First-principles data

According to transition-state theory on r²SCAN+rVV10, the reaction SiH3Cl(g) → SiH3* + Cl* (dissociative adsorption) at the two atoms of one dimer (bare Si and bare Si) on Si(001)-(2×1) with all other surface sites capped by H (slab model with a 2.36 nm² lateral cell) (remark: this method missed its lab check on barriers) has a log₁₀ of the first-order rate constant for reaction from the adsorbed state, in s⁻¹, at 800 °C of 11.7 and a log₁₀ of the first-order rate constant for reaction from the adsorbed state, in s⁻¹, at 1000 °C of 11.8.